First-principles data

Formula; System; Functional; Remark; Bader charge of the reacting Cl atom at the transition state [e]
Ru(101̄0) whose terrace holds 1.1 Cl atoms per nm²; etch step *RuOCl2 + *Cl → RuOCl3(g) (the Ru is an adatom, and takes Cl from the terrace), 0.92 nm² supercell; r2SCAN+rVV10; r2SCAN+rVV10's magnetism here may be an artefact; -0.49